DFT results

TiN (space group Fm-3m), dissolved Y, rich limits set by the pure elements or spontaneous vacancies, ignoring other compounds; r2SCAN meta-GGA (remark: this method missed its lab check); activation energy for Ti-vacancy-mediated diffusion at equilibrium under Ti-rich conditions, referenced to the most stable site: 5.76 eV; equilibrium activation energy for diffusion by the Ti vacancy mechanism, relative to its most stable site (N-rich limit): 3.55 eV
TiSi (space group Pnma), dissolved Pd, rich limits set by the pure elements or spontaneous vacancies, ignoring other compounds; r2SCAN meta-GGA (remark: this method missed its lab check); activation energy for Ti-vacancy-mediated diffusion at equilibrium under Ti-rich conditions, referenced to the most stable site: 8.66 eV; equilibrium activation energy for diffusion by the Ti vacancy mechanism, relative to its most stable site (Si-rich limit): 4.63 eV